{"formula": "TaMoAs2", "sg": "P-3m1, no. 164", "case": "(10-10) surface plane, film thickness 11.5 Å", "xc": "r2SCAN meta-GGA", "surface formation energy [J/m^2]": 1.40}
{"formula": "ZrRu2Sn", "sg": "Fm-3m", "xc": "OFR2", "DOS near E_F (about ±0.4 eV) [states/eV per atom]": 0.224}
{"formula": "Fe3Al2Ge", "sg": "P6_3/mmc, no. 194", "xc": "DFT (PBEsol)", "volume [Å3/atom]": 12.5}
{"formula": "Sc2LiAl2", "sg": "P4/mbm, no. 127", "xc": "WC", "remark": "doubtful: it includes the strain energy of another functional's geometry", "ΔH_f [eV atom⁻¹]": -0.24}
{"formula": "SrO2 (strontium peroxide)", "sg": "Immm, no. 71", "xc": "PBEsol+D3(BJ)", "calculated min. direct gap [eV]": 2.328}
{"formula": "CdAlAsSe", "sg": "R3m", "case": "Hg substituting for Al, 1 in 7", "xc": "LAK", "remark": "doubtful: it includes the strain energy of another functional's geometry", "energy of substitution [eV]": 2.77}
{"formula": "TaMo3S6Se2", "sg": "P-6m2", "case": "Cl substituting for Se, 1 in 8", "xc": "r2SCAN+D3(BJ)+SOC", "remark": "doubtful: it includes the strain energy of another functional's geometry", "energy of substitution [eV]": -1.30}
{"formula": "alpha-NbPd3", "case": "point defect Zn_Pd (site 2 of 2), sublattice concentration 1/27", "xc": "DFT (PBEsol)", "energy of substitution [eV]": 0.38}
{"formula": "V11W2", "sg": "R-3m", "xc": "DFT (PBEsol)", "DOS near E_F (about ±0.4 eV) [states/eV per atom]": 0.975}
{"formula": "CdHg2S2Se", "sg": "Cmc2_1, no. 36", "case": "point defect Te_S, sublattice concentration 1/12", "xc": "HSE06 hybrid DFT", "energy of substitution [eV]": 0.26}
{"formula": "InGaAl3P5", "sg": "Imm2", "xc": "DFT (PBEsol)", "longitudinal sound velocity v_l (polycrystalline) [km/s]": 6.538, "aggregate shear-wave velocity V_S [km/s]": 3.638, "Debye temperature (elastic) [K]": 435.2}
{"formula": "hexagonal cesium vanadium trichloride", "case": "(10-10) surface plane, film thickness 12.4 Å", "xc": "HISS", "remark": "not the ground state; doubtful: it includes the strain energy of another functional's geometry", "surface formation energy [J/m^2]": 0.10}
{"formula": "RuRh2Co", "sg": "R-3m, no. 166", "case": "(11-20) surface plane, film thickness 5.3 Å", "xc": "MACE-MPA-0 (machine-learned potential)", "surface formation energy [J/m^2]": 2.39}
{"formula": "Ni5Ga2Sb", "sg": "I4/mmm, no. 139", "case": "(100) surface plane, film thickness 7.5 Å", "xc": "r2SCAN+rVV10", "surface formation energy [J/m^2]": 1.84}
{"formula": "scheelite-type cesium pertechnetate", "sg": "I4_1/a, no. 88", "case": "(001) surface plane, film thickness 13.9 Å", "xc": "SevenNet-l3i5 (machine-learned potential)", "surface formation energy [J/m^2]": 0.11}
{"formula": "MnFe4Ni5", "sg": "P4/m, no. 83", "case": "(101) surface plane, film thickness 8.9 Å", "xc": "DFT (PBEsol)", "surface formation energy [J/m^2]": 2.98}
{"formula": "Sr2LuBiO6", "sg": "R-3", "xc": "N12", "calculated occupied-unoccupied gap [eV]": 2.176}
{"formula": "Rh2PtIn", "sg": "I4/mmm, no. 139", "case": "(100) surface plane, film thickness 6.0 Å", "xc": "HSE06 hybrid DFT", "calculated VBM–CBM gap [eV]": 0.00}
{"formula": "SrSbO2Cl", "sg": "Cmcm, no. 63", "case": "(100) surface plane, film thickness 5.6 Å", "xc": "DFT (PBEsol)", "surface formation energy [J/m^2]": 0.77}
{"formula": "Sc2CuGa2", "sg": "P4/mbm, no. 127", "case": "(100) surface plane, film thickness 12.9 Å", "xc": "MS1", "E_vac − E_F [eV]": 3.36}
{"formula": "SrCa2Pt", "sg": "Pnma, no. 62", "case": "point defect O_i^{0}, pure-element reservoirs, 32-atom supercell", "xc": "HSE06 hybrid DFT", "remark": "doubtful: it includes the strain energy of another functional's geometry", "E_f [eV]": -5.19}
{"formula": "InGaAl2O6", "sg": "R-3, no. 148", "case": "point defect Ga_Al^{0}, calculated in a cell of 40 atoms", "xc": "HSE06 hybrid DFT", "calculated largest spacing between adjacent energy levels near the Fermi level [eV]": 4.892, "calculated occupied-unoccupied gap [eV]": 4.892}
{"formula": "Ca2CdO3", "sg": "Immm", "case": "(001) surface, 15.0 Å film", "xc": "DFT-LDA", "remark": "doubtful: it includes the strain energy of another functional's geometry", "surface formation energy [J/m^2]": 1.81}
{"formula": "K2CaSn2S4", "sg": "C2/m, no. 12", "case": "point defect Ca_i^{0}, pure-element reservoirs, 27-atom supercell", "xc": "DFT (PBEsol)", "E_f [eV]": -1.22}